At the rev-vdW-DF2 level, Pt2Bi2Te5 (P-3m1) shows a crystallographic density Dx of 9.689 g/cm3, an average nearest-neighbour interatomic distance of 2.877 Å, an a-axis length of 4.072 Å, a lattice constant c of 17.26 Å and an average nearest-neighbor distance at the 3-coordinate Pt site of 2.706 Å.
At the GGA-PBE level, rhombohedral GaAlO3 (R3, No. 146) shows a crystallographic density Dx of 5.104 g/cm3, an average nearest-neighbour interatomic distance of 1.903 Å, an a-axis length of 4.936 Å and a lattice constant c of 26.77 Å.
At the GGA-PBE level, tetragonal LuPrSn6 (P4/mmm, No. 123) shows a crystallographic density Dx of 8.110 g/cm3, an average nearest-neighbour interatomic distance of 3.309 Å, an a-axis length of 4.743 Å, a lattice constant c of 9.358 Å and an average nearest-neighbor distance at the 12-coordinate Pr site of 3.364 Å.
According to GGA-PBEsol, KAlNb2O6 (I-42m) has a crystallographic density Dx of 4.979 g/cm3, an average nearest-neighbour interatomic distance of 2.016 Å, an a-axis length of 5.455 Å, a lattice constant c of 7.796 Å and an average nearest-neighbor distance at the 4-coordinate Al site of 1.927 Å.
According to GGA-PBE, rhombohedral PbTi2HfO6 (R32, No. 155) has a crystallographic density Dx of 7.929 g/cm3, an average nearest-neighbour interatomic distance of 2.035 Å, an a-axis length of 5.630 Å, a lattice constant c of 13.21 Å and an average nearest-neighbor distance at the 3-coordinate Pb site of 2.440 Å.
At the GGA-PBEsol level, rhombohedral TiIrSi4 (R-3m, No. 166) shows a crystallographic density Dx of 6.282 g/cm3, an average nearest-neighbour interatomic distance of 2.478 Å, an a-axis length of 3.704 Å, a lattice constant c of 23.52 Å and an average nearest-neighbor distance at the 8-coordinate Ir site of 2.461 Å.
At the r²SCAN level, matlockite-type BaFCl (P4/nmm) shows a crystallographic density Dx of 4.551 g/cm3, an average nearest-neighbour interatomic distance of 2.839 Å, an a-axis length of 4.400 Å, a lattice constant c of 7.228 Å and an average nearest-neighbor distance at the 4-coordinate Ba site of 2.649 Å. In the lab, it shows a density of 4.51 g/cm³ (tetragonal, 291 K) and a = 4.394 Å (PbFCl type).
At the GGA-PBE level, rhombohedral Ru2CoPdSi8 (R-3m, No. 166) shows a crystallographic density Dx of 5.524 g/cm3, an average nearest-neighbour interatomic distance of 2.391 Å, an a-axis length of 3.884 Å, a lattice constant c of 40.88 Å and an average nearest-neighbor distance at the 8-coordinate Pd site of 2.525 Å.
According to GGA-PBE, SrCaTiO4 (I4mm) has a crystallographic density Dx of 4.260 g/cm3, an average nearest-neighbour interatomic distance of 2.081 Å, an a-axis length of 3.890 Å, a lattice constant c of 12.34 Å and an average nearest-neighbor distance at the 6-coordinate Ti site of 1.964 Å.
According to GGA-PBE, rock salt NaBr (uniaxial strain ε = +1% along [001]) has a crystallographic density Dx of 3.110 g/cm3, an average nearest-neighbour interatomic distance of 3.005 Å, a smallest first-neighbour distance of sodium of 3.005 Å, a distance from sodium to the furthest atom in its first coordination sphere of 3.041 Å and a mean ε_trans of -0.196 %. When unstrained NaBr (rock salt, Fm-3m) is measured, the density is 3.205 g/cm³ (295 K, X-ray density).
At the LDA level, cubic MoOs2Al (Fm-3m, No. 225) shows a crystallographic density Dx of 15.03 g/cm3, an average nearest-neighbour interatomic distance of 2.624 Å, an a-axis length of 6.060 Å and an average nearest-neighbor distance at the 8-coordinate Os site of 2.624 Å.
At the GGA-PBEsol level, NdZn2Si2 (I4/mmm) shows a crystallographic density Dx of 6.367 g/cm3, an average nearest-neighbour interatomic distance of 2.557 Å, an a-axis length of 4.070 Å, a lattice constant c of 10.43 Å and an average nearest-neighbor distance at the 4-coordinate Zn site of 2.489 Å.